| crystal | case | method | remark | result |
|---|---|---|---|---|
| α-cristobalite SiO2(101) with 4.9 Q3 silanols (single Si-OH) per nm² | reaction Hf-O-H* + Hf(NMe2)4 → Hf-O-Hf(NMe2)3* + HNMe2 (next cycle's ligand exchange; following O-H* + HfCl4 → O-HfCl3* + HCl and then O-HfCl3* + H2O → O-HfCl2(OH)* + HCl and then O-HfCl2(OH)* + H2O → O-HfCl(OH)2* + HCl and then O-HfCl(OH)2* + H2O → O-Hf(OH)3* + HCl; the grafted Hf is bonded to one O and one OH of the surface), in-plane supercell area 1.63 nm² | rev-vdW-DF2//r²SCAN+rVV10 | not checked against measurements | adsorption energy prior to reaction, negative for binding -1.82 eV; reaction energy at the most stable site found, from separated reactants to separated products -1.51 eV |
| otherwise H-covered Si(001)-2×1 with unrebonded SB steps | reaction Si3H8(g) → Si2H5* + SiH3* (dissociative adsorption) at two neighbouring atoms of a step's edge (bare Si and bare Si), 4.73 nm² cell | HSE06-D3(BJ)//r²SCAN+rVV10 | not checked against measurements | adsorption energy prior to reaction, negative for binding -0.76 eV; energy of reaction, from isolated reactants to product -2.81 eV |
| Si(001)-(2×1):H | reaction SnH4(g) + H* → SnH3* + H2(g) (exchange with a surface group; the two bonds swap partners) at a surface Ge atom next to Si, in-plane supercell area 2.36 nm² | ωB97M-V//r²SCAN+rVV10 with a CCSD(T) cluster correction | not checked against measurements | adsorption energy prior to reaction, negative for binding -0.30 eV; reaction energy from separated reactants to separated products -0.68 eV; reaction energy to the adsorbed product state, referenced to the separated reactants, before desorption -0.76 eV; desorption energy of the gaseous product 0.07 eV |